Within r²SCAN, a normal Si–O bond close to the interface of HfO2/SiO2 on Si(110) (1.0 Å into the amorphous SiO2 from interface 1, the upper (110) face of Si against SiO2, total charge 0, reaction: among the atoms of Si-O + H2O, a step that breaks O-H and forms O-H, O-Hf and Si-O) (remark: one path at one site in one model; may include a change elsewhere in the stack; not checked against measurements) is found to have an energy change from the isolated neutral site and gaseous H2O to the initial state of 0.20 eV and a final-state energy on the reaction path, measured from the unreacted neutral site and isolated H2O of 0.54 eV.
Within HSE, a vacant O site near the interface of SiO2 on 4H-SiC (0001) and (000-1) (5.6 Å into the amorphous SiO2 from interface 2, the C face, (000-1), of 4H-SiC against SiO2, total charge 0, reaction: Si-Si + H2O → Si-OH + H-Si) (remark: one path at one site in one model; an end point may not be fully relaxed; not checked against measurements) is found to have an energy change from the isolated neutral site and gaseous H2O to the initial state of 0.06 eV, a TS energy referenced to the separated reactants, neutral site and gas-phase H2O of 1.97 eV and a final-state energy on the reaction path, measured from the unreacted neutral site and isolated H2O of -1.11 eV.
an O vacancy near the interface of SiO2 on Si-strained Si0.75Ge0.25(001) (0.9 Å into the Si0.75Ge0.25 from interface 1, total charge 0, reaction: Si-Si + H2O → Si-OH + H-Si) was studied in RPBE (remark: one path at one site in one model; the bonds that change differ from those named; the reactants have a lower arrangement; not checked against measurements), where its energy change from the isolated neutral site and gaseous H2O to the initial state equals 0.57 eV.
Within HSE, a regular Si-O bond near the interface of SiO2 on the polar faces of Al0.25Ga0.75N (1.6 Å into the amorphous SiO2 from interface 1, the metal face, (0001), of Al0.25Ga0.75N against SiO2, total charge 0, reaction: Si-O + H2O → Si-OH + H-O) (remark: one path at one site in one model; the molecule starts bonded to another atom; may include a change elsewhere in the stack; not checked against measurements) is found to have an energy change from the isolated neutral site and gaseous H2O to the initial state of -1.20 eV.